First-principles data

Calculations on CdZn<sub>3</sub>S<sub>2</sub>Se<sub>2</sub> (space group P3m1) with PBE (remark: without LO-TO splitting) yield a highest-frequency Γ mode without LO–TO splitting of 304 cm^-1.
With PBE, we obtain for a (010) slab of BiVN<sub>2</sub>F<sub>2</sub> (space group Cmmm) (7.5 Å film) an E<sub>surf</sub> of 0.1 J/m².